First-principles data

With r²SCAN with HSE06 band edges, we obtain for a missing N atom (VN) in rhombohedral Ca3N2 [R-3c] (remark: further charges may be stable) a ZPL position for hole capture by a center of charge +1 of 0.95 eV, a lattice reorganization energy λ (h⁺ capture, initial q = +1) of 0.29 eV, a mean phonon energy ħω for hole capture at q = +1 of 44 meV, a lower bound on the Huang–Rhys factor S for hole capture in charge state +1 of 6.5, a classical nonradiative hole-trapping barrier (defect charge +1 before capture) of 0.39 eV and a PL peak position for radiative hole capture by the +1 charge state of 0.67 eV.

With r²SCAN with HSE06 band edges, we obtain for O on F's site in rutile MgF2 [P42/mnm] a ZPL position for hole capture by a center of charge -1 of 5.16 eV, a lattice reorganization energy λ (h⁺ capture, initial q = -1) of 1.77 eV, a mean phonon energy ħω for hole capture at q = -1 of 62 meV, a lower bound on the Huang–Rhys factor S for hole capture in charge state -1 of 28.4, a classical nonradiative hole-trapping barrier (defect charge -1 before capture) of 1.61 eV and a PL peak position for radiative hole capture by the -1 charge state of 3.38 eV.

With r²SCAN with HSE06 band edges, we obtain for F replacing O (FO) in 1:2 ordered perovskite Ba3MgNb2O9 (site 6i at 0.17 0.83 0.67) (remark: further charges may be stable) a ZPL position for hole capture by a center of charge 0 of 3.81 eV, a lattice reorganization energy λ (h⁺ capture, initial q = 0) of 0.88 eV, a mean phonon energy ħω for hole capture at q = 0 of 78 meV, a lower bound on the Huang–Rhys factor S for hole capture in charge state 0 of 11.4, a classical nonradiative hole-trapping barrier (defect charge 0 before capture) of 2.42 eV and a PL peak position for radiative hole capture by the 0 charge state of 2.92 eV.

With r²SCAN with HSE06 band edges, we obtain for Al replacing Si (AlSi) in hexagonal SrHfSi3O9 [P-6c2] (remark: further charges may be stable) a ZPL position for electron capture by a center of charge 0 of 4.77 eV, a relaxation energy for electron capture in charge state 0 of 1.58 eV, a ⟨ħω⟩ (e⁻ capture, initial q = 0) of 59 meV, a lower limit of the Huang-Rhys parameter for electron capture at q = 0 of 26.6, a classical energy barrier to non-radiative electron capture by the defect in charge state 0 of 1.61 eV and a luminescence band maximum for radiative capture of an electron by the defect with charge 0 of 3.19 eV.